Simulation summary

Within r2SCAN+rVV10, the reaction [C6H6N]* + MoCl5 → Cl* + [C6H6N]MoCl4 at a full inhibitor layer of aniline (bound by aniline + OH* → C6H6N* + H2O; 2.7 per nm²), less one molecule per cell, on a-TiO₂ (4.1 OH/nm²) (1.46 nm² supercell) (remark: not checked against measurements; one patch of a glass that a learned potential made; the separated products may be too high) is found to have an E(separated products) − E(separated reactants) of -0.88 eV.